formula	symmetry	system	method	energy difference ΔE with respect to the unstrained lattice [meV atom⁻¹]	applied uniaxial stress (σ > 0 for tension) [GPa]
Mg3ZnO4	P3m1	-1% uniaxial strain along [0001]	PET-MAD-S 1.6 (machine-learned potential)	0.547	-1.528